DFT results

According to DFT-LDA, tetragonal Fe6ZnGe (space group P4/mmm) has a near-Fermi-level density of states (DOS, window half-width ≈ 0.2 eV) of 0.919 states/eV per atom, a spin polarization near the Fermi level of 3.47 % and a maximum site-projected spin moment of 2.168 μ_B.
According to DFT-LDA, TiPdAl (space group P63/mmc) has a near-Fermi-level density of states (DOS, window half-width ≈ 0.2 eV) of 0.744 states/eV per atom.
At the HISS level, ScZrN2 (space group P4/mmm) (-1.5% uniaxial strain along [110]) shows a near-Fermi-level density of states (DOS, window half-width ≈ 0.2 eV) of 0.173 states/eV per atom, a mean Fermi speed of 11.02 10⁵ m/s, an E_strained − E_unstrained of 4.071 meV per atom and a uniaxial tensile stress (negative in compression) of -8.008 GPa.
According to DFT (PBEsol), tetragonal SrCa2LaNi (space group P4/mmm) (-1.5% biaxial strain in the (100) plane) has a near-Fermi-level density of states (DOS, window half-width ≈ 0.2 eV) of 0.790 states/eV per atom, an E_strained − E_unstrained of 3.236 meV per atom and an average of the two in-plane principal stresses (tension taken as positive) of -1.053 GPa.
At the HSE06 hybrid DFT level, tetragonal LaZnGa3 (space group I4mm) shows a near-Fermi-level density of states (DOS, window half-width ≈ 0.2 eV) of 0.195 states/eV per atom.
At the WC level, rhombohedral CaAgZn2 (space group R3m) shows a near-Fermi-level density of states (DOS, window half-width ≈ 0.2 eV) of 0.464 states/eV per atom and a mean Fermi speed of 7.428 10⁵ m/s.
At the HSE06 hybrid DFT level, orthorhombic SrHg2O3 (space group Immm) shows a near-Fermi-level density of states (DOS, window half-width ≈ 0.2 eV) of 0.111 states/eV per atom.
According to AM05, tetragonal HfNbCu (space group P4/nmm) (on the lattice of HfMoCu) has a near-Fermi-level density of states (DOS, window half-width ≈ 0.2 eV) of 0.746 states/eV per atom.